Simulation summary

compound, symmetry, system, method, remark, result
amorphous InGaZnO4 quenched at 270 K/ps, -, "O atom (bonded to 1 In, 1 Ga and 1 Zn at 1.82 to 2.04 Å), defect-free, melt-quenched sample 6", LAK on r²SCAN geometries, such values missed their lab check; a learned potential made the glass, C_Q(¹⁷O) 4.83 MHz
decomposition of surface-bound H2 to 2 surface-bound hydrogen atoms on Mo(321) already carrying 13.5 H per nm², -, 1.11 nm² of surface per periodic cell, optB88-vdW//rev-vdW-DF2, the same calculation in rev-vdW-DF2 missed its lab check on clean surfaces' barriers, "ETS − EIS, with the adsorbed reactant as initial state 0.11 eV; reverse barrier referenced to the products adsorbed separately 0.72 eV; saddle-point energy with respect to the gaseous reactant -0.01 eV; transition-state energy relative to that on the clean surface, both referenced to the gas phase 0.34 eV"
Ruddlesden-Popper phase Ba2ZrO4, -, "I4/mmm phase under -2% (001) epitaxial strain, Ruddlesden-Popper aristotype axes chosen so that a ≤ b", PBEsol on r²SCAN+rVV10 geometries, not checked against measurements, average barium Born charge along a 2.59 e; mean barium dynamical effective charge along the b axis 2.59 e; ⟨Z*cc⟩ of Ba 2.95 e; average zirconium Born charge along a 6.08 e; mean zirconium dynamical effective charge along the b axis 6.08 e; ⟨Z*cc⟩ of Zr 4.97 e
"SiCl3N(CH3)2* → N(CH3)2* + SiCl3* on TiSi2(021) (C49, Si-term., a < c < b)", -, -, harmonic transition-state theory on RPBE//rev-vdW-DF2, "only an estimate, as no saddle converged; the reactant is unbound in this method, so this means little", log₁₀ of the forward rate constant kf (s⁻¹) at 200 °C -6.8; log₁₀ of the forward rate constant kf (s⁻¹) at 300 °C -3.4; log₁₀ of the forward rate constant kf (s⁻¹) at 400 °C -1.0
cyclo[C(CH2CH3)(Si)CHCHCHCH] adsorbed on Ni/Si-terminated NiSi(010) (axes b < a < c), -, -, rev-vdW-DF2, -, "d(Si_ads–Ni_surf), shortest 2.27 Å; nearest-neighbour distance from adsorbate Si to surface Si 2.29 Å; d(C_ads–Si_surf), shortest 1.93 Å; d(C_ads–Ni_surf), shortest 2.15 Å; longest carbon-carbon bond length in the adsorbate 1.56 Å; d(C–Si) in the adsorbate 2.00 Å"
rutile GeO2, P42/mnm, "Ni on Ge's site, in its lowest form at each charge", DD-r²SCAN, the supercell may bias an open shell's anisotropy; not checked against measurements, "biaxial strain coefficient of the formation energy ((001) plane, tensile strain positive) in charge state -2, Fermi energy at the valence-band maximum -142 meV/%; ∂E_form/∂ε for [100] uniaxial loading with free lateral relaxation, tensile strain positive, charge -2, Fermi energy at the VBM -37 meV/%"
wurtzite ZnO, "P63mc, hexagonal", "As_{O} center, charge 0, spin 1/2, about Cs symmetry, nucleus: Zn with 3 O at 1.96 to 1.98 Å and 1 As at 2.35 Å, 2.35 Å from the atom with the most spin", r²SCAN on HSE06 geometries, the isotropic part lacks core polarization, ⁶⁷Zn isotropic hyperfine interaction A_iso 1.69 MHz; ⁶⁷Zn dipolar hyperfine coupling T (A∥ = a_iso + 2T) 4.72 MHz
amorphous In-Ga-Zn oxide (In:Ga:Zn = 1:4:1), -, "O atom (bonded to 3 Ga; 3.81 Å from the defect) at interstitial H (charge -1; as a hydroxyl; nearest metals Ga at 2.4 Å, Zn at 2.5 Å, Zn at 2.5 Å, Ga at 2.8 Å and In at 3.0 Å)", LAK on r²SCAN geometries, "such values missed their lab check; a learned potential made the glass; it may ionize in a larger cell; metals trap two of the electrons, and in HSE06 such forms are almost never as stable as charge +1", C_Q(¹⁷O) 5.25 MHz